Crystal; Symmetry; Case; Method; Remark; Result
amorphous oxide of In and Ga in the atomic ratio 1:2; -; "O atom (bonded to 1 In and 2 Ga; 3.53 Å from the defect) at interstitial H (charge -1; as H on metal; nearest metals Ga at 1.7 Å, Ga at 1.9 Å, In at 3.3 Å, Ga at 3.4 Å and Ga at 3.4 Å)"; r2SCAN; "such values missed their lab check; a learned potential made the glass; usually not the lowest form at this charge"; "¹⁷O NMR quadrupolar coupling parameter C_Q 4.94 MHz; EFG asymmetry parameter η 0.64"
boundary diffusion of Al along the commensurate (coincidence) Ir(111)/3C-SiC(111) interface, Si termination; -; 4:3 lattice match, 30° rotation, strains of 1.9% and 1.9% in SiC; r2SCAN; "this method missed its lab check; an idealized interface"; "Q along [-101] (formation + migration) 3.94 eV; Q along [1-21] (formation + migration) 3.94 eV; change in diffusion activation energy from bulk to boundary (direction of lowest activation energy) -0.16 eV; ΔQ + E_seg for the direction of lowest activation energy, with ΔQ = Qgb − Q_bulk -0.46 eV"
SiICH3 adsorbed on the silicon-terminated (021) face of the C49 polymorph of TiSi2 (a axis shortest, b axis longest); -; -; optB88-vdW//rev-vdW-DF2; "the same calculation in rev-vdW-DF2 missed its lab check; some starts fell apart, so it may be short-lived"; reaction energy of formation from gaseous CH4, SiH4, HI and H2 -1.37 eV
monoclinic HfO2; P21/c; Cu–La complex (Cu_i–La_Hf), spin magnetic moments of 1 and 0 μB in charge states +1 and 0, respectively; HSE06; -; "generalized coordinate change ΔQ, charge states +1/0 6.60 amu^½ Å; largest atom displacement on changing charge state, +1/0 0.68 Å"
wurtzite GaN; P63mc; Li–B complex (LiGa–BGa), total magnetic moment 1 μB for q = +1 and 0 μB for q = 0, metastable configuration at q = +1; HSE06; "the same atoms are lower as another defect; from an extrapolated curve; such values missed their lab check"; "reorganization energy in charge state +1, from the optimized geometry of charge state 0 0.52 eV; dimensionless Huang–Rhys coupling constant S for the defect relaxing in charge state +1 from its charge 0 geometry 12"
zinc-blende Si0.5Ge0.5; -; vacancy–Sb complex (VSi–SbSi), ordered alloy, total magnetic moment 1 μB for q = 0 and 2 μB for q = -1; HSE06; "the same atoms are lower as another defect; the spin is unsure; such values missed their lab check"; "full width at half maximum of the emission band at 0 K for electron capture at charge 0 0.09 eV; free-to-bound emission linewidth at 0 K (hole capture in charge state -1) 0.08 eV"
rhombohedral LaAlO3; -; C interstitial (C_i); r2SCAN with HSE06 band edges; a lower state may be missing; "highest stable charge state 4 e; lowest stable defect charge state -2 e"
amorphous InGaZnO4 with 6.9 OH per nm²; -; "band of the skeletal bend at Al bonded to four O (mixed with the Ga-O stretch of O bonded to Al, Ga and Zn; the higher in wavenumber of 2 such; one mode per cell) at the reacting site after the step O-AlMe(OiPr)* + H2O → O-Al(OH)(OiPr)* + CH4 (earlier: AlMe2(OiPr) monomer binds at O-H and loses Me as CH4), 1.2 nm² cell"; r2SCAN+rVV10; "not checked against measurements; one small patch, and a learned potential made the glass; the product may have lower forms; less sure, as it couples to atoms that were held"; IIR per cell (E ⊥ surface) 36 km/mol
amorphous 2:3:1 indium-gallium-zinc oxide; -; "O atom (bonded to 2 In and 1 Ga; 3.36 Å from the defect) at an O vacancy (charge 0; the missing O was bonded to 2 In and 2 Ga; nearest metals Ga at 1.6 Å, In at 2.0 Å, In at 2.2 Å, Ga at 2.2 Å and Zn at 3.5 Å)"; LAK on r2SCAN geometries; "such values missed their lab check; a learned potential made the glass"; ¹⁷O NMR quadrupolar coupling parameter C_Q 4.42 MHz
La-doped zinc-blende ZnO (8.33% of cation sites) with 4.17% compensating cation vacancies; -; zero pressure, one Zn42La4O48 SQS; LDA; not checked against measurements; energy difference from the wurtzite phase, E − E_wurtzite 3.4 meV per formula unit
unmodified tantalum (110); -; ordered monolayer of the amine C6H7N (R-NH2 → RNH2*, R = phenyl), surface density 5.21 molecules per nm², 2 in each cell; r2SCAN+rVV10 on rev-vdW-DF2 geometries; "not checked against measurements; not every molecule is bonded to the surface"; reaction energy per molecule relative to the uncoated surface and gas-phase molecules (negative = favorable) -0.89 eV
Al1 Os1; Pm-3m; I interstitial (I_i), lowest-energy site, I kicks out Al and occupies its site, I coordinated by 8 Os and 7 Al, host Al displaced off-lattice, I referenced to HI with H2 as by-product; r2SCAN+rVV10 on rescaled r2SCAN geometries; "not checked against measurements; the lowest interstitial has a host atom off its site, which may take a high barrier to reach; the small cell strains the interstitial, raising its energy"; "E_sol (no ZPE) 10.26 eV; dissolution energy with r2SCAN zero-point correction 10.28 eV"
amorphous oxide of Ga and Zn in the atomic ratio 2:1; -; hydroxyl's O at interstitial H (charge +1); LAK with a full core hole on r2SCAN geometries; "such values missed their lab check; a learned potential made the glass; some sites include a lasting rearrangement of the glass"; "onset energy E_onset of the O K absorption edge at 0.25 Mb (average of 32 site values, 1 eV broadening, calibrated against the measured ZnO peak) 533.96 eV; O K-edge XANES onset energy (minimum across 32 sites, 0.25 Mb cross-section criterion, 1 eV broadening, energy scale aligned with the measured ZnO peak) 533.20 eV; O K-edge XANES onset energy (maximum across 32 sites, 0.25 Mb cross-section criterion, 1 eV broadening, energy scale aligned with the measured ZnO peak) 534.72 eV; 1σ dispersion in the onset position of the oxygen K absorption edge over 32 sites 0.38 eV; mean O K-edge absorption onset over the 12 sites bonded to 2 Ga (cross-section threshold 0.25 Mb, 1 eV broadening, calibrated to the measured ZnO peak) 534.07 eV; mean O K-edge onset energy of the 10 sites coordinated by 1 Ga and 1 Zn (at a cross section of 0.25 Mb, 1 eV broadening, aligned to the experimental ZnO peak) 533.79 eV"
ordered In0.25Al0.75As; P-43m; Cr dopant on an In site (CrIn), ordered alloy, chemical potentials referenced to the elemental phases; r2SCAN with HSE06 band edges; not checked against measurements; "formation energy for EF in the middle of the band gap 1.38 eV; stable charge state q at midgap EF 0.00 e"
amorphous oxide of In and Zn in the atomic ratio 5:1; -; "H atom (of a hydroxyl; nearest O at 1.009 and 1.62 Å; its O has Zn at 1.96 Å (which has 4 O), In at 2.21 Å (6 O), In at 2.39 Å (6 O)) at interstitial H (charge +1; as a hydroxyl; nearest metals Zn at 2.4 Å, In at 2.6 Å, In at 2.7 Å, In at 2.8 Å and Zn at 2.8 Å)"; r2SCAN; "such values missed their lab check, which had only other elements; a learned potential made the glass"; "²H QCC (C_Q) 0.171 MHz; EFG asymmetry parameter η 0.02"
HfZrO4; Pc; Sc on Hf's site next to Ta on Hf's site, polar orthorhombic phase, Hf and Zr in alternate (001) planes, charge -1, spin 1/2, about C1 symmetry, nucleus: O with 2 Zr at 2.13 to 2.20 Å, 1 Sc at 2.15 Å and 1 Ta at 2.20 Å, 2.2 Å from the atom with the most spin; HSE06; -; "¹⁷O principal hyperfine coupling constant (smallest in magnitude) 3.47 MHz; ¹⁷O principal hyperfine coupling constant (middle by magnitude) 4.77 MHz; largest-magnitude principal value of the ¹⁷O hyperfine tensor -6.68 MHz; A_iso^core(¹⁷O) 1.58 MHz"
water-phase oxidation of Ge-H in the SiGe model cluster GeH2(SiH3)-H by H2O2 with HF; -; one-step oxidation mechanism, with 3 additional explicit waters, etchant as a preformed complex at 1 M; ωB97M-V/C-PCM//B3LYP-D4; "this method missed its lab check; the change with temperature is unreliable; B3LYP-D4 and ωB97M-V disagree, so the saddle may be misplaced; probably too high, as this functional overestimates saddles with a long O-O bond; ωB97M-V's barriers for Ge and SiGe are far above those from measured etch rates"; log10 of the Eyring rate constant per bond (s⁻¹) at 80 °C and 1 M preassociated etchant -12.3
C1 Ta1; Fm-3m; freestanding 2.9 nm thick membrane with (100) surface orientation, made, number of atomic layers: 13, T: 300 K, transport axis: [011]; r2SCAN; not checked against measurements; "ballistic electrical conductance per unit width with a rigid -0.2 eV shift of the Fermi level 35.6 G₀/nm; ballistic electrical conductance per unit width with a rigid -0.1 eV shift of the Fermi level 36.9 G₀/nm; ballistic electrical conductance per unit width with a rigid +0.1 eV shift of the Fermi level 40.0 G₀/nm; ballistic electrical conductance per unit width with a rigid +0.2 eV shift of the Fermi level 41.6 G₀/nm"
clean p(2×2)-reconstructed Si(100) surface with asymmetric dimers; -; gain peak (mostly the symmetric C-H stretch of CH3 bonded to N) in the infrared difference spectrum (after less before, reacting groups only, field normal to the surface, 20 cm-1 line width) of the step HfCp(NMe2)3 → Hf(C5H5)(NMe2)2* + NMe2*, 1.2 nm² supercell; r2SCAN+rVV10; the product may have lower forms; ν̃_harm 2942 1/cm
bixbyite In2O3; -; Ru dopant on an In site (RuIn), S6-symmetric In site, charge +2, 3 unpaired electrons; PBEsol (partly with r2SCAN force constants) + T-matrix; "not checked against measurements; the defect's scattering is probably a little low; a charged defect's resonance can depend on the cell's size; leaves out scattering by the defect's spin or reorientation; the change in the bonds probably reaches beyond the atoms calculated"; ν_res, lowest resonant scattering frequency of phonons, sharp or broad, from phase shifts 3.6 THz
WN; Pm-3m; Be on W's site; r2SCAN; -; "partial charge on beryllium from Bader analysis 1.66 e; local magnetic moment on Be 0 μ_B; relaxation volume -3.6 Å³; nearest Be–N separation 1.73 Å"
an O vacancy near the interface of SiO2 on Ge(001); -; 0.5 Å into the amorphous SiO2 from interface 1, total charge 0, reaction: Si-Ge + H2 → Si-H + H-Ge; r2SCAN; "one path at one site in one model; an end point may not be fully relaxed; may include a change elsewhere in the stack; the path dips below its start; the reactants have a lower arrangement; not checked against measurements"; energy of the reaction-path starting point relative to the neutral site and H2 at infinite separation 0.94 eV
unmodified iridium (111); -; ordered monolayer of the alcohol C8H18O (R-OH → RO* + ½ H2, R = octyl), surface density 4.49 molecules per nm², 2 in each cell; optB88-vdW on rev-vdW-DF2 geometries; "not checked against measurements; noisy by about 0.05 eV"; work function of the bare surface 5.77 eV
W-for-Sc substitution at the CSL interface of Al3Sc(111) and N-terminated TiN(111); -; area per solute 0.87 nm², supercell with 1:4 surface cells, rotation angle 0°, in-plane strains in TiN of -3.4% and -3.4%; PBEsol; "the same calculation in r2SCAN missed its lab check; an idealized interface, with no sites tried inside the TiN; the conductor would break within itself first"; Rice-Wang change in work of separation per solute atom, solute on the Al3Sc fracture surface (negative if embrittling) -0.74 eV
amorphous SiO2 slab bearing 4.1 OH per square nanometer of surface; -; "band of the O-H stretch of hydrogen-bonded OH bonded to Si (the higher in wavenumber of 2 such; one mode per cell) at the reacting site after the step (O)2Hf(NEtMe)2* + H2O → (O)2Hf(NEtMe)(OH)* + HNEtMe (earlier: Hf(NEtMe)4 binds at O-H and loses NEtMe as HNEtMe, then the grafted group loses NEtMe as HNEtMe to another O-H), 1.5 nm² supercell"; r2SCAN+rVV10; "such values missed their lab check in r2SCAN+rVV10; one small patch, and a learned potential made the glass; the product may have lower forms"; "ν̃_harm 3505 1/cm; harmonic wavenumber ν̃ of the deuterated analogue (D instead of H) 2561 1/cm"
gaseous As(NMe2); -; name: (dimethylamido)arsenic; binary-encounter-Bethe (BEB) theory on G0W0 levels//ωB97X-D3(BJ); "not checked against measurements; a ground state's spin is unsure"; electron ionization (EI) cross-section peak energy 66 eV
PtF* + H* → Pt* + HF* on Pt(111); -; -; optB88-vdW//rev-vdW-DF2; "the same calculation in rev-vdW-DF2 missed its lab check; the saddle is only one stage's, and another may be higher; DFT didn't follow the whole path"; E_act vs. separately adsorbed reactants 0.44 eV
missing O atom near the interface of amorphous ZrO2 with amorphous Al2O3; -; 0.6 Å into the amorphous ZrO2 from interface 1, total charge +2, reaction: H in the O vacancy + H on a nearby anion → the vacancy + H2; HISS; "one path at one site in one model; the reactants have a lower arrangement; not checked against measurements"; forward activation energy 0.13 eV
fluorite CaF2; -; vacancy–Sc complex (VCa–ScCa), most stable configuration on the diffusion path; PBEsol; not checked against measurements; "minimum eigenvalue of the elastic dipole tensor P(q = -1), electron chemical potential at the VBM (positive for a defect that expands the host) -0.4 eV; middle principal elastic dipole moment at charge -1, Fermi level at VBM (sign convention: positive expands the crystal) 1.5 eV; highest principal component of the elastic dipole tensor, P_max (charge state -1, Fermi level at the valence band maximum, positive for expansion of the host) 1.9 eV"
β-Si3N4(0001) with 6.0 OH and 6.0 NH per nm², after adsorbing 5.3 HF per nm²; -; 1.50 nm² cell; RPBE//r2SCAN+rVV10; "a rebuilt layer, which a real surface needn't reach; the starting surface has a lower form"; ΔE_vac vs. the unmodified surface (referenced to the potential deep in the slab) -1.06 eV
Ge-I; -; Li–vacancy complex (Li_i–Va_Ge), spin magnetic moments of 1 and 0 μB in charge states -2 and -3, respectively; DD-r2SCAN; "from an extrapolated curve; such barriers missed their lab check, and real ones can be far lower"; classical thermal barrier for electron capture from the 1D configuration-coordinate model, starting charge state -2 0.00 eV
the gas-phase protolysis IrCl(CO)3 + H2O2 → Ir(OOH)(CO)3 + HCl; -; -; PBE0-D3(BJ)//ωB97X-D3(BJ); "the same calculation in ωB97M-V missed its lab check on activation energies; the saddle lies below the separated products"; enthalpy of the singlet transition state relative to the separated reactants at 298 K 54.3 kJ mol⁻¹